Simulation summary

transition-state theory on optB88-vdW//r2SCAN+rVV10 (no better than guessing on published processes) predicts that the initial uptake of Mo(CO)6 after the inhibitor 2,2,6,6-tetramethyl-3,5-heptanedione (enol) (100 Pa; a layer with a one-molecule gap in each cell wherever it stays) on W(110) (bare) against a-Si₃N₄ terminated by NH₂ at 4.3 per nm² and NH at 4.3 per nm² (precursor at 10 Pa) (remark: r2SCAN+rVV10 missed its lab check on sticking probabilities; first steps on ideal surfaces, not a film's selectivity; one patch of a glass that a learned potential made; the slab has a lower form; this approach missed its lab check on selectivity; uptake on W(110) may be too high) has a log10 of the uptake rate on W(110) over that on Si3N4 (150 °C) of 9.7, a log10 of the uptake rate on W(110) over that on Si3N4 (250 °C) of 8.7 and a log10 of the uptake rate on W(110) over that on Si3N4 (350 °C) of 8.0.